Calculations on Mo4S3Se4Te [Pm] with rev-vdW-DF2 yield a formation enthalpy of -0.7 eV/atom.
Calculations on stannite Cu2ZnGeSe4 [I-42m] with PET-MAD-S 1.6 (machine-learned potential) yield a formation enthalpy of -0.4 eV/atom.
With PBE, we obtain for rhombohedral GaInSc2O6 [R3, rhombohedral] (R3-ordered, unlike-pair fraction 23%) a formation enthalpy of -2.6 eV/atom.
With PBE, we obtain for B1 InP a formation enthalpy of 0.0 eV/atom. Experiment gives InP (F-43m) a formation enthalpy of -88.7 kJ/mol (298 K).
With PET-OMat-S (machine-learned potential), we obtain for NaTl [Fd-3m] a formation enthalpy of -0.1 eV/atom. As measured, it has a formation enthalpy of -0.1714 eV/atom (298 K).
Calculations on alpha-ZrSi [Pnma] with LDA yield a formation enthalpy of -1.0 eV/atom. In the lab, it shows a formation enthalpy of -37 kcal/mol (FeB type, 298 K).
With PBEsol, we obtain for monoclinic NbTaO5 [P2/m, monoclinic] a formation enthalpy of -2.7 eV/atom.
With PBE, we obtain for a sheet of GaSb3Te6 a formation enthalpy of -0.1 eV/atom.
With PBE+U, we obtain for orthorhombic AlVMnO4 [Imma, orthorhombic] a formation enthalpy of -2.7 eV/atom.
Calculations on monoclinic Mn2Li4K2O5 [P2_1/c, monoclinic] with PBE+U yield a formation enthalpy of -1.8 eV/atom.
With PBE, we obtain for hexagonal PtCoSSe [P-6m2, hexagonal] (remark: not the ground state) a formation enthalpy of 0.0 eV/atom.
Calculations on hexagonal CdS (wurtzite input cell) with PBEsol yield a formation enthalpy of -0.6 eV/atom. In experiments on it, the formation enthalpy is -161.9 kJ/mol (greenockite, 298.15 K).
Calculations on rhombohedral W3Hf2N5 [R-3m, rhombohedral] with PET-OMAD-S (machine-learned potential) yield a formation enthalpy of -0.7 eV/atom.
Calculations on orthorhombic TiZrGe2S8 [Immm, orthorhombic] with MACE-MPA-0 (machine-learned potential) yield a formation enthalpy of -0.6 eV/atom.
With r2SCAN, we obtain for tetragonal TiSnSr2O6 [I4/m, tetragonal] a formation enthalpy of -3.0 eV/atom.
With PBE+D3(BJ), we obtain for KYBiTaO6 [P4mm] a formation enthalpy of -2.4 eV/atom.
Calculations on YTe [P-6m2] with PBE yield a formation enthalpy of -1.3 eV/atom.
Calculations on orthorhombic MoTi [Cmmm, orthorhombic] with optB88-vdW yield a formation enthalpy of -0.1 eV/atom.
Calculations on monoclinic ZnCd2Te3 [Cc, monoclinic] with PET-MAD-S 1.6+D3(BJ) (machine-learned potential) yield a formation enthalpy of -0.5 eV/atom.
Calculations on orthorhombic Al2GaP2As [Imm2, orthorhombic] with r2SCAN yield a formation enthalpy of -0.6 eV/atom.
Calculations on tetragonal ScLi [P4mm, tetragonal] with LDA (remark: doubtful: it includes the strain energy of another functional's geometry) yield a formation enthalpy of 0.1 eV/atom.
Calculations on trigonal Zr2SeTe3 [P-3m1, trigonal] (P-3m1-ordered, unlike-pair fraction 20%) with PET-OMat-S (machine-learned potential) (remark: doubtful: it includes the strain energy of another functional's geometry) yield a formation enthalpy of -0.9 eV/atom.
With r²SCAN+rVV10, we obtain for cubic ZrSrO3 [Pm-3m, cubic] (remark: doubtful: it includes the strain energy of another functional's geometry) a formation enthalpy of -3.7 eV/atom. Measurements on ZrSrO3 (Pnma) find a formation enthalpy of -1778.2 kJ/mol (298 K).
With PBE, we obtain for MgSiN2 [P3m1] a formation enthalpy of -0.8 eV/atom.